FeNiAs (space group P-62m)
functional: PBEsol
remark: not the ground state
bulk modulus: 189 GPa

Ti3WZn2 (space group P4/mmm)
functional: PET-MAD-S 1.6 (machine-learned potential)
lowest optical phonon at the zone centre (negative if imaginary): 105.0 cm⁻¹

CdRbCl₂Br (space group P4/mmm, tetragonal)
functional: AM05
volume: 30 Å³ per atom

Al4N3P (space group Cm)
functional: HSE06
lattice constant a: 12.05 Å
lattice constant b: 3.288 Å
lattice constant c: 5.697 Å
density: 2.993 g/cm³
mean distance to the nearest neighbour: 1.955 Å
β of the conventional cell: 117.3 °